1. Ta(NtBu)(NEt2)3 adsorbed on bare AlN(10-10), molecularly adsorbed at 0.59 per nm²: r²SCAN+rVV10 (remark: partly dissociated, with a bond stretched by over 18%) net Bader charge on the adsorbate -0.37 e, vacuum level shift on adsorption -0.81 eV